Au6Sb3Te2Se in Cm, no. 8; N12 (remark: doubtful: it includes the strain energy of another functional's geometry); alloy formation enthalpy from the R3m parent compounds Au2SbTe and Au2SbSe 2.376 meV per atom